{"compound": "Ta₂Li₂SeS₃", "space_group": "P3m1", "method": "LDA", "ΔHf [eV atom⁻¹]": -1.4}
{"compound": "TaZr2Ru4Ge2Si2", "space_group": "Immm", "method": "HSE06", "ΔHf [eV atom⁻¹]": -0.8}
{"compound": "Nb₂HfP", "space_group": "Cmcm", "method": "HSE06", "remark": "doubtful: it includes the strain energy of another functional's geometry", "ΔHf [eV atom⁻¹]": -0.9}
{"compound": "spinel Ni₃Se₄", "method": "optB86b-vdW", "remark": "doubtful: it includes the strain energy of another functional's geometry", "ΔHf [eV atom⁻¹]": -0.3}
{"compound": "GaInPSb", "space_group": "P4̄m2", "method": "r²SCAN", "ΔHf [eV atom⁻¹]": -0.3}
{"compound": "HfCuSn", "space_group": "P63/mmc", "method": "rVV10", "remark": "doubtful: it includes the strain energy of another functional's geometry", "ΔHf [eV atom⁻¹]": -0.2}
{"compound": "TiV₂S₄Se₂", "space_group": "P3m1", "method": "rMS-RPBEl", "remark": "doubtful: it includes the strain energy of another functional's geometry", "ΔHf [eV atom⁻¹]": -0.8}
{"compound": "Al₃Na₄Ge", "space_group": "Pmm2", "method": "r²SCAN", "ΔHf [eV atom⁻¹]": 0.1}